Formula & Symmetry & System & Functional & Remark & Result \\
\hline
a-In–Ga–Zn–O with cation ratio In:Ga:Zn = 5:1:6 & - & O atom (bonded to 2 In and 1 Zn; 2.86 Å from the defect) at interstitial H (charge -1; as a hydroxyl; nearest metals In at 2.6 Å, Zn at 2.6 Å, In at 2.7 Å, Zn at 2.7 Å and In at 2.8 Å) & DFT-r2SCAN & such values missed their lab check; a learned potential made the glass; the structure isn't a minimum in HSE06; it may ionize in a larger cell; metals trap two of the electrons, and in HSE06 such forms are almost never as stable as charge +1 & ¹⁷O quadrupole coupling constant (C_Q) 4.62 MHz; electric field gradient asymmetry parameter 0.31 \\
low-density a-InGaZnO4 model with ρ = 5.24 g·cm⁻³ & - & O atom (neighbours Zn at 1.90 Å (which has 4 O), In at 2.08 Å (4 O), Zn at 2.16 Å (4 O), In at 2.23 Å (5 O); 3.98 Å from the defect) at an O vacancy (charge +2; the missing O was bonded to 3 In and 1 Zn; nearest metals In at 2.4 Å, In at 2.6 Å, Zn at 2.8 Å, In at 3.2 Å and Zn at 3.3 Å), smeared by 1 eV, energy axis anchored to the peak position measured for ZnO & r²SCAN with half a core hole & not checked against measurements; a learned potential made the glass; includes a lasting rearrangement of the glass & O K-edge σ_abs at peak 1 of 4 0.94 Mb; oxygen K-edge photoabsorption cross section at peak 2 of 4 1.00 Mb; peak absorption cross section σ_peak at the oxygen K edge (3rd peak out of 4) 0.80 Mb; peak absorption cross section σ_peak at the oxygen K edge (4th peak out of 4) 0.48 Mb \\
the aqueous equilibrium [Ce(HSO4)(H2O)7]²⁺ ⇌ [Ce(SO4)(H2O)7]⁺ + H⁺ & - & ligand, in any protonation state: sulfate & r²SCAN-D4/SMD//B3LYP-D4 with 12 explicit outer waters & the same calculation in ωB97M-V/SMD missed its lab check; the method's mean absolute error on like measurements is 2.6 log units; Ce's f orbital was held fixed, which can move it by several kJ/mol & ionisation constant pKa at 25 °C -2.8 \\
bare Mo(110) & - & reaction [C6H5N]H* + InMe3 → [C6H5N]InMe2* + CH4 (InMe3 = trimethylindium) at a full inhibitor layer of aniline (bound by aniline → C6H6N* + ½ H2; 2.6 per nm²), 1.54 nm² cell, gas at 10 Pa & transition-state theory on optB88-vdW//r²SCAN+rVV10 & not checked against measurements; its electronic state is in doubt; with estimated vibrations & log₁₀ of the net reaction rate per surface site (s⁻¹) at 150 °C, side reactions ignored -8.8; log₁₀ of the net reaction rate per surface site (s⁻¹) at 250 °C, side reactions ignored -7.5; log₁₀ of the net reaction rate per surface site (s⁻¹) at 350 °C, side reactions ignored -6.5 \\
aqueous conversion of [Cu(C3H4N2)(OH)(H2O)3]⁺ (square pyramidal, doublet, ligand bound by 1 ring N, protonated at ring N) to [Cu(C3H4N2)(OH)(H2O)2]⁺ (square planar, doublet, ligand bound by 1 ring N, protonated at ring N) & - & balanced by liquid water; ligand, in any protonation state: imidazole & ωB97M-V/SMD//B3LYP-D4 with no outer waters & not checked against measurements & ΔG°(25 °C) 2.6 kJ/mol \\
CCHCC(a) → CHC(a) + C2(a) on the cobalt (0001) surface & - & - & harmonic transition-state theory on optB88-vdW//rev-vdW-DF2 & the same calculation in rev-vdW-DF2 missed its lab check on barriers & base-10 logarithm of the forward reaction rate constant in s⁻¹ at 200 °C 0.9; base-10 logarithm of the forward reaction rate constant in s⁻¹ at 300 °C 3.1; base-10 logarithm of the forward reaction rate constant in s⁻¹ at 400 °C 4.6; log10 of the site-normalized backward rate constant in s⁻¹ at unit coverages, 300 °C 4.5 \\
pristine CoSi2(111) terminated by a complete Si–Co–Si triple layer & - & As atom (bonded to 3 H, and to Co of the surface) of intact adsorbed AsH3, θ = 0.91 nm⁻² & RPBE ΔSCF on r²SCAN+rVV10 geometries & not checked against measurements & work-function-corrected As 3d5/2 binding energy shift vs. As with 3 bonded H neighbours in AsH3 vapour (Φ of the adsorbate-free surface added) -1.33 eV \\
low-cristobalite SiO2(101) (single-silanol coverage: 4.9 nm⁻²) & - & gain peak (mostly the Si-H stretch of SiH2 bonded to two O; the higher in wavenumber of 2 such) in the infrared difference spectrum (after less before, reacting groups only, field normal to the surface, 20 cm-1 line width) of the step O-SiH3* + H2O → O-SiH2(OH)* + H2 (earlier: SiH3(NiPr2) binds at O-H and loses NiPr2 as HNiPr2), computational cell 1.6 nm² in area & r²SCAN+rVV10 & such values missed their lab check in r2SCAN+rVV10; the product may have lower forms & harmonic frequency ω 2276 cm^-1 \\
α-Al2O3 & R-3c & Cr on Al's site, charge 0, spin 3/2, about C3 symmetry, nucleus: Cr with 6 O at 1.94 to 1.99 Å, part of the defect and with the most spin & DFT-HSE06 & transition-metal guests' couplings missed their lab check; the orbital term is left out, and may be large & smallest-magnitude principal value of the ⁵³Cr hyperfine tensor 29.3 MHz; ⁵³Cr A-tensor principal component of second-largest magnitude 30.2 MHz; largest-magnitude principal HFCC A_ii(⁵³Cr) 30.2 MHz; core spin-polarisation contribution to the ⁵³Cr Fermi contact term 54.4 MHz \\
amorphous In-Ga-O with In:Ga = 3:1 & - & O atom (neighbours In at 2.07 Å (which has 6 O), In at 2.15 Å (6 O), In at 2.26 Å (6 O)), defect-free, melt-quenched sample 2, broadened by 1 eV, energy scale aligned to the experimental peak of ZnO & r²SCAN with a full core hole & not checked against measurements; a learned potential made the glass & O K-edge σ_abs at peak 1 of 3 0.98 Mb; oxygen K-edge photoabsorption cross section at peak 2 of 3 0.87 Mb; peak absorption cross section σ_peak at the oxygen K edge (3rd peak out of 3) 0.41 Mb \\
bimolecular gas-phase addition step N2H4 + WOF4 → W(NH2NH)(OH)F4 & - & - & r²SCAN-D4//ωB97X-D3(BJ) & not checked against measurements & enthalpy of the singlet transition state relative to the separated reactants at 298 K 17.9 kJ/mol \\
the gas-phase dissociation TiCl2(OH)2 → TiCl2(OH) + OH & - & - & PBE0-D3(BJ)//ωB97X-D3(BJ) & not checked against measurements & bond dissociation energy D_0 4.27 eV \\
4H-SiC & P63mc & Mo on Si's site, in its lowest form at each charge & DFT-HSE06 & its two charges lie on unlike sites or axes; not checked against measurements & E(+/2+) - E_VBM 0.53 eV; pressure dependence of the (+2/+1) level above E_V, d(E_T − E_V)/dP 5 meV/GPa; d(E_C − E_T)/dp, +2/+1 level -3 meV/GPa \\
a free-standing (110) film of 5 cation layers cut from polar orthorhombic (Pca21) ZrO2 & - & polar axis c, bare & one-shot HSE06 on r²SCAN+rVV10 orbitals and geometries & not checked against measurements; the k-mesh can miss a band edge & E_vac − E_CBM(bulk) at the surface with the higher vacuum level 1.37 eV; electron affinity χ of the lower-E_vac face, referenced to the bulk conduction band minimum 1.24 eV \\
wurtzite AlN & #186 & C interstitial (C(i)), BTE-RTA, T = 300 K, q = +2, n_def = 1e20 cm⁻³, carrier-phonon scattering not included & PBEsol (partly with r²SCAN force constants) + T-matrix and Boltzmann transport & the same calculation in r2SCAN missed its lab check on dopants that give free carriers; the defect's scattering is probably a little low; from a small supercell, whose images affect the defect strongly & frequency below which phonons carry 50% of the heat 2.9 THz; phonon mean free path at 50% cumulative thermal conductivity 470 nm \\
SiCl2F adsorbed on Si-terminated MnP-type RhSi(011) (axes b < a < c) & - & - & RPBE//rev-vdW-DF2 & the same calculation in rev-vdW-DF2 missed its lab check; some starts fell apart, so it may be short-lived & formation energy relative to HF(g), SiH4(g), HCl(g) and H2(g) -2.77 eV \\